DFT results

When tetragonal TlAgTe₂ [#129] is calculated with r²SCAN+rVV10, the closest Ag–Te contact distance is 2.87 Å, the Te–Te nearest-neighbor distance is 3.09 Å and the closest Tl–Te contact distance is 3.38 Å.
We ran r2SCAN on monoclinic Mn₄Pd₅Au [#12] and found that its closest Mn–Pd contact distance is 2.66 Å and its closest Pd–Au contact distance is 2.74 Å.
When Ti4Ir2Pt3 [C2/m] is calculated with r2SCAN, the closest Ti–Pt contact distance is 2.63 Å and the closest Ti–Ir contact distance is 2.66 Å.
When Ni2Rh3Ir2 [P-1] is calculated with r2SCAN, the closest Ni–Rh contact distance is 2.60 Å and the closest Rh–Ir contact distance is 2.61 Å.